Computed values

r2SCAN+U predicts that YWO₄ in P2/c has a density of 7.64 g/cm^3. DFT (r2SCAN) gives CdBe2O3 in R-3c a density of 4.12 g/cm^3, a decomposition energy ΔE_d (compound minus competing phases) of 233 meV atom⁻¹ and an energy of cohesion of 5.04 eV atom⁻¹. DFT (r2SCAN) predicts that Zr2GeO6 in C2/c has a density of 6.01 g/cm^3, a decomposition energy ΔE_d (compound minus competing phases) of 23 meV atom⁻¹ and an energy of cohesion of 6.68 eV atom⁻¹. DFT (r2SCAN) predicts that Si4CN4 in P21 has a density of 3.14 g/cm^3 and an energy of cohesion of 6.05 eV atom⁻¹. r2SCAN+U gives CrTiO₄ in Cc a density of 4.61 g/cm^3 and a decomposition energy ΔE_d (compound minus competing phases) of 61 meV atom⁻¹. r2SCAN+rVV10 predicts that HgBeO₂ in P1 has a density of 8.45 g/cm^3, a decomposition energy ΔE_d (compound minus competing phases) of 109 meV atom⁻¹ and an energy of cohesion of 4.21 eV atom⁻¹. r2SCAN+U gives BaAl₈V₄O₁₇ in P6₃/mmc a density of 4.29 g/cm^3 and a decomposition energy ΔE_d (compound minus competing phases) of 73 meV atom⁻¹. r2SCAN+U gives CaSmNiFeO₆ in P2₁ a density of 6.12 g/cm^3 and a decomposition energy ΔE_d (compound minus competing phases) of -2 meV atom⁻¹.